First-principles data

With SOGGA, we obtain for V5B6 in Cmmm a density of states within about 0.4 eV of the Fermi level of 0.378 states/eV per atom.
With r2SCAN+D3(BJ), we obtain for InGa3Al4Se8 in P3m1 an energy of formation of -0.74 eV per atom.